First-principles data

K3Sb2(110) slab (C2/c, no. 15), thickness t = 19.3 Å by vdW-DF-cx (remark: doubtful: it includes the strain energy of another functional's geometry) → surface formation energy 0.32 J m⁻²